r2SCAN gives As on Al's site in wurtzite AlN (P63mc) (net spin 1 μB at charge -3 and 0 μB at charge -4) (remark: one charge is never the lowest (negative U); an unsure charge correction; one charge would lose its carrier to a band; such values missed their lab check) a 0 K emission peak width (FWHM) for capture of a VBM hole by the -4 charge state of 0.49 eV.
harmonic transition-state theory on RPBE//rev-vdW-DF2 predicts that loss of one Br atom from adsorbed SiBr₃CH₃ to the surface, forming SiBr₂CH₃* and Br*, on Si-terminated Mo₅Si₃(110) (remark: an adsorbed state has a lower form, perhaps behind a barrier; DFT didn't follow the whole path; the reactant is unbound in this method, so this means little) has a log10 of the forward rate coefficient in s⁻¹ at 200 °C of 3.8, a log10 of the forward rate coefficient in s⁻¹ at 300 °C of 5.3 and a log10 of the forward rate coefficient in s⁻¹ at 400 °C of 6.4.
r2SCAN predicts that an Al vacancy near the interface of SiO2 on the polar faces of Al0.25Ga0.75N (3.1 Å into the Al0.25Ga0.75N from interface 1, the metal face, (0001), of Al0.25Ga0.75N against SiO2, at a site bonded to 4 N, Fermi level at the VBM of Al0.25Ga0.75N, against fcc Al) (remark: one site in one model; the defect moves or rebonds away from this site; not converged with the cell's size; not checked against measurements) has an E^f (q = +3) of 8.09 eV.
HSE06 ΔSCF on r2SCAN geometries predicts that the Sc–F complex (Sc_Si–Fᵢ) in 4H-SiC (P6₃mc, hexagonal) (4H polytype, charge -2, on the Si site with 4 C at 1.88 to 1.89 Å, atom: F with 3 Si at 1.90 to 2.06 Å, 1 Sc at 2.21 Å and 6 C at 2.25 to 2.42 Å, part of the defect) (remark: such values missed their lab check, which had only other elements) has a F 1s core-level shift with respect to F_C in the +1 charge state of -3.27 eV.
r2SCAN predicts that H interstitial in 1:1:1 (In:Ga:Mg) amorphous In-Ga-Mg oxide (154-atom supercell, sample 6, E_F at the CBM, referenced to ½H₂) (remark: a learned potential made the glass; not checked against measurements; includes a lasting rearrangement of the glass) has a formation energy of the charge -1 defect at its most stable site as an OH group with two electrons trapped alongside of -0.34 eV.
optB88-vdW//rev-vdW-DF2 gives the reaction SiHCl₃* → SiHCl₂* + Cl* on Si-terminated tetragonal WSi₂(112) precovered with 4.0 N(CH₃)₂ per nm² (in-plane cell area 1.24 nm²) (remark: the same calculation in rev-vdW-DF2 missed its lab check on clean surfaces' barriers; the barrier may be too low, as DFT didn't follow the whole path) an E_TS − E_IS, with the adsorbed reactant as initial state of 0.99 eV, an E_TS − E(separately adsorbed products) of 1.70 eV and a TS energy vs. gas-phase reactant of 0.47 eV.
DD-r2SCAN gives an Ir-on-Zr substitution (Ir_Zr) in monoclinic ZrO₂ (P2₁/c, monoclinic) (M_tot = 4 μ_B at q = +3, M_tot = 3 μ_B at q = +2) (remark: the spin is unsure) a ΔQ (+3/+2) of 2.55 amu^½ Å and a ΔR_max between charge states +3 and +2 of 0.14 Å.
r2SCAN + one-dimensional multiphonon theory with HSE06 coupling gives the C–vacancy complex (C_N–V_N) in beta-Si₃N₄ (3-fold Si-coordinated N site (mean distance 1.74 Å) and 3-fold Si-coordinated N site (mean distance 1.74 Å), total magnetic moment 1 μB for q = -1 and 0 μB for q = -2, metastable configuration for q = -1) (remark: the pair isn't bound at some charges; depends on where the coupling is taken; such values missed their lab check badly, and real capture can be far faster) a σ_n(T = 300 K) for direct multiphonon capture of an electron at a defect of charge -1 of 1.7e-20 cm².
HSE06 predicts that interstitial H in the Al₂O₃/Ge(001) interface region (lower Ge(001)/Al₂O₃ interface 2, 7.0 Å into the Ge, charge +1 bonded to 2 Ge, charge -1 bonded to 1 Ge) (remark: one site in one model; this method missed its lab check) has a +1/-1 CTL with respect to the VBM of Ge of 0.32 eV, a depth of the (+1/-1) transition level below the Ge conduction band edge of 0.35 eV, a (+1/-1) charge transition level above the VBM of amorphous Al₂O₃ of 2.57 eV and a separation between the amorphous Al₂O₃ conduction-band edge and the +1/-1 trap level, E_C − E_t of 2.87 eV.
r2SCAN+rVV10 predicts that the etch step *AlF + *O + HCl(g) → *AlF-Cl + *O-H (HCl splitting its H-Cl bond) on fluorinated α-Al2O3(1-102), with 8.2 terminal F and 8.2 bridging F per nm² (at a site with one Al that starts bonded to O at 1.83, O at 1.85, O at 1.88, O at 1.94, O at 2.00 and F at 1.93 Å, 1.22 nm² cell) (remark: the surface is metastable, as it has a lower form) has a ΔZPE for reactant adsorption of 0.07 eV.
PBEsol on HSE06 geometries gives the Ca–Hf complex (Ca_Ga–Hf_Ga) in beta-Ga₂O₃ (C2/m, monoclinic) (charge +1, spin 1/2, on the Ga site with 6 O at a mean 2.00 Å and the Ga site with 6 O at a mean 2.00 Å, about C1 symmetry, nucleus: Ga with 6 O at 1.94 to 2.08 Å, 4.35 Å from the atom with the most spin) (remark: the isotropic part lacks core polarization) an A_iso(⁶⁹Ga) of -12.3 MHz and an axial hyperfine coupling constant b of ⁶⁹Ga (with A∥ = a + 2b) of 0.80 MHz.
rev-vdW-DF2//r2SCAN+rVV10 gives AlEt3 adsorbed on bare MgO(100) (coverage 0.71 per nm², intact) (remark: not checked against measurements; counts from the monomer, though the vapour can be largely dimers) a ΔE_ads (negative means binding) of -1.72 eV.
ωB97M-V//ωB97X-D3(BJ) gives the gas-phase protolysis ReCl5 + CH3OH → Re(CH3O)Cl4 + HCl (remark: this method missed its lab check on transition metals' reaction enthalpies; strong spin-orbit coupling is left out) a heat of reaction ΔH at 298 K of -30.5 kJ/mol, a reaction Gibbs energy Δ_rG at 100 °C and 1 bar of -26.4 kJ/mol, a reaction Gibbs energy Δ_rG at 200 °C and 1 bar of -25.3 kJ/mol, a reaction Gibbs energy Δ_rG at 300 °C and 1 bar of -24.4 kJ/mol and a reaction Gibbs energy Δ_rG at 400 °C and 1 bar of -23.6 kJ/mol.
HSE06 predicts that V_Si near the SiO₂/Si(111) interface (depth 4.0 Å in Si (interface 1), site coordinated by 4 Si) (remark: one site in one model; one charge is only metastable; a nearby site is lower; a lower state of another sort isn't counted; this method missed its lab check) has a vertical CTL (-1 → -2) referenced to the Si VBM of 1.32 eV, a reorganisation energy released in charge state -2 after vertical charge transition from -1 of 0.18 eV, a vertical CTL (-2 → -1) referenced to the Si VBM of 0.79 eV, a reorganisation energy released in charge state -1 after vertical charge transition from -2 of 0.36 eV and a ΔQ (-1/-2) of 4.4 amu^½ Å.
TASK gives an O vacancy with added 2 H near the interface of Al2O3 on GaN(0001) (0.8 Å into the amorphous Al2O3 from interface 1, the Ga face, (0001), of GaN against Al2O3) (remark: one site in one model; one charge is only metastable; the same calculation in HSE06 missed its lab check) a +2/+1 trap level above the GaN valence band edge of 3.58 eV and a +1/0 trap level above the GaN valence band edge of -0.10 eV.
PBEsol on HSE06 geometries gives the Nb–vacancy complex (Nb_Hf–V_O) in monoclinic HfO₂ (P2₁/c, monoclinic) (charge -3, spin 1, on the O site with 3 Hf at a mean 2.08 Å, about C1 symmetry, nucleus: Nb with 4 O at 2.10 to 2.24 Å and 1 Hf at 2.78 Å, part of the defect and with the most spin) (remark: the ground state is unsure) a net unpaired spin inside the atomic Voronoi polyhedron of 1.240 electrons.
PBEsol predicts that adsorbed atomic O on the (110) surface of RuAl (Pm-3m) (unreconstructed, with the step along [1-11], on the vicinal (5 4 -1) surface with terraces 10.9 Å wide, one O per 10.3 Å of step, with O at the step, bonded to 1 Al of the step's foot, 1 Ru of the terrace, 1 Ru of the step's foot and 1 Ru of the step's edge) has a height relative to the unrelaxed step edge of -0.88 Å, a signed horizontal distance from the ideal, unrelaxed step edge (downhill positive) of 1.96 Å and a shortest oxygen-aluminum distance of 1.87 Å.
LAK with a full core hole on r2SCAN geometries predicts that an O atom (neighbours Ga at 1.90 Å (which has 4 O), Zn at 2.02 Å (4 O), In at 2.10 Å (5 O), Zn at 2.41 Å (5 O); 2.47 Å from the defect) at an O vacancy (charge 0; the missing O was bonded to 1 In, 1 Ga and 2 Zn; nearest metals Zn at 1.6 Å, Zn at 1.7 Å, In at 2.2 Å, Ga at 2.4 Å and Zn at 2.8 Å) in amorphous In-Ga-Zn-O (In:Ga:Zn = 1:3:6) (remark: such values missed their lab check; a learned potential made the glass) has an O K-edge XAS onset shift vs. the same atom in the defect-free structure of -0.23 eV and an E_centroid(with defect) − E_centroid(without defect) for the same atom's O K-edge absorption of -0.16 eV.
PBE0-D3(BJ)/SMD//B3LYP-D4 gives H₃PO₄-mediated Ge–O bond scission in the GeO₂ model cluster GeCl(OH)₂-OGeH₃ in water (3 added explicit waters, c(etchant) = 1 mol/L, along the associative path) (remark: this method missed its lab check) a Gibbs free energy of the first intermediate (adduct) relative to the separated reactants at 25 °C of 0.7 kJ/mol.
HSE06 on r2SCAN geometries gives an additional Tl atom in porous low-k organosilicate (SiCOH) containing two CH3 groups for every three Si (for q = 0, averaged over cells with only the lowest-energy site of each counted) (remark: not checked against measurements; the glass is a bond-switching model) a solution energy referenced to the isolated Tl atom of -0.20 eV.
HSE06 gives C at an interstitial site (Cᵢ) in cubic BAs (in the most stable geometry along its diffusion pathway) (remark: not checked against measurements) a relaxation volume of the defect with charge 0 of 12.3 Å^3.
HSE06 on r2SCAN geometries predicts that a Ga atom (bonded to 4 O; 2.29 Å from the defect) at interstitial H (charge -1; as a hydroxyl; nearest metals Ga at 2.3 Å, Zn at 2.4 Å, Zn at 2.6 Å, Zn at 2.7 Å and Zn at 2.9 Å) in amorphous Ga-Zn-O with Ga:Zn = 1:1 (remark: such values missed their lab check; a learned potential made the glass; metals trap two of the electrons) has a NQCC C_Q for Ga-71 of -19.2 MHz.
r2SCAN+rVV10 predicts that Se on S's site beside a vacancy of S in the same plane in free-standing monolayer 2H-WS2 (remark: a lower bound, as the guest's own compounds aren't counted; not checked against measurements) has a formation energy of the neutral defect (W-rich, Se from solid Se) of 0.99 eV and a formation energy of the neutral defect (S-rich, Se from solid Se) of 3.54 eV.
harmonic transition-state theory on r2SCAN+rVV10//rev-vdW-DF2 predicts that the reaction cyclo[C(CH3)N(CH3)SiHN(CH3)]* → SiHN(C(CH3)(NCH3))(CH3)* on Ni/Si-terminated NiSi(010) (axes b < a < c) (remark: the same calculation in rev-vdW-DF2 missed its lab check on barriers) has a log10 of the forward rate coefficient in s⁻¹ at 200 °C of 12.4, a log10 of the forward rate coefficient in s⁻¹ at 300 °C of 12.5, a log10 of the forward rate coefficient in s⁻¹ at 400 °C of 12.6 and a decadic logarithm of the backward rate coefficient in s⁻¹ at 300 °C of 10.9.
r2SCAN gives an O atom (bonded to 2 In and 1 Ga at 2.01 to 2.11 Å) in amorphous In-Ga-O with In:Ga = 2:1 (quenched, defect-free, sample ID 3) (remark: such values missed their lab check; a learned potential made the glass) an oxygen-17 quadrupolar coupling C_Q of 3.51 MHz and an electric field gradient asymmetry parameter of 0.84.
HSE06 on r2SCAN geometries gives an O atom (bonded to 1 In and 2 Ga; 2.69 Å from the defect) at interstitial H (charge -1; as a hydroxyl; nearest metals Ga at 2.4 Å, Ga at 2.5 Å, Zn at 2.5 Å, In at 2.7 Å and In at 2.7 Å) in amorphous In-Ga-Zn-O (In:Ga:Zn = 3:2:1) (remark: such values missed their lab check; a learned potential made the glass; it may ionize in a larger cell; metals trap two of the electrons, and in HSE06 such forms are almost never as stable as charge +1) an oxygen-17 quadrupolar coupling C_Q of 6.21 MHz.
ωB97X-D3(BJ) predicts that gaseous NbPhF4 (name: tetrafluoro(phenyl)niobium) has a centre-to-ligand Nb–C distance of 2.115 Å, a minimum Nb–F distance between central atom and ligand of 1.847 Å, a longest Nb(center)–F(ligand) distance of 1.874 Å, a minimum C-Nb-F angle of 89 deg, a max. bond angle C-Nb-F of 116 deg and a narrowest F–Nb–F angle of 90 deg.
LAK on r2SCAN geometries gives a Zn atom (bonded to 4 O; 3.07 Å from the defect) at an O vacancy holding one H (charge -1; as H on metal; the missing O was bonded to 4 Zn; nearest metals Zn at 1.6 Å, Zn at 1.8 Å, Zn at 2.1 Å, Zn at 2.3 Å and Zn at 3.1 Å) in amorphous Ga-Zn-O with Ga:Zn = 1:5 (remark: such values missed their lab check; a learned potential made the glass; it may ionize in a larger cell; metals trap two of the electrons, and in HSE06 such forms are almost never as stable as charge +1) a ⁶⁷Zn quadrupolar coupling constant C_Q of 29.7 MHz.
harmonic transition-state theory on optB88-vdW//rev-vdW-DF2 gives the reaction Mo(CH2CHCH2)Cp(CO)2* → MoCp(CO)2* + CH2CHCH2* on Mo(110) precovered with 9.1 CO per nm² (1.75 nm² cell) (remark: the same calculation in rev-vdW-DF2 missed its lab check on clean surfaces' barriers; the barrier may be far too high, as the path may not begin at the reactant's lowest pose; may be too fast, as any rise to the separated fragments isn't counted) a log10 of the forward rate coefficient in s⁻¹ at 200 °C of 2.3, a log10 of the forward rate coefficient in s⁻¹ at 300 °C of 4.2 and a log10 of the forward rate coefficient in s⁻¹ at 400 °C of 5.6.
RPBE//r2SCAN+rVV10 predicts that the reaction Al* + 3 F* + 3 H2O(g) → Al vacancy + Al(OH)3(g) + 3 HF(g) at a top Al atom (originally bonded to 6 F) on sixfold-coordinated site on the α-AlF₃ (011̄2) surface (surface area of 1.92 nm² per cell) (remark: r2SCAN+rVV10 missed its lab check on which materials etch) has an overall energy of reaction per atom etched of 4.79 eV.
HSE06 gives Sr/Mo co-doped tetragonal HfO₂ (P42/nmc) with 6.25% Sr and 6.25% Mo on the cation sites (cell and ions relaxed to zero stress, single Hf₂₈Sr₂Mo₂O₆₄ SQS cell) (remark: not checked against measurements; the tetragonal cell is distorted, and is tetragonal only on average) a theoretical E_g (counting any defect levels) of 3.72 eV.
optB88-vdW//rev-vdW-DF2 gives SiCl₃ on nickel-terminated δ-Ni₂Si(100) (axes b < a < c) with a pre-existing oxygen coverage of 7.6 atoms per nm² (in-plane cell area 1.05 nm²) (remark: the same calculation in rev-vdW-DF2 missed its lab check on clean surfaces; the surface itself rearranges; the layer rearranges into a higher form than its reference, and a lower one may exist; the layer has a lower arrangement that the search missed; may include a further rebuilding of the surface) a formation energy E_f with respect to gaseous HCl, SiH₄ and H₂ of -3.78 eV and a coverage-induced change in adsorption energy from the clean surface (positive if weaker) of 0.26 eV.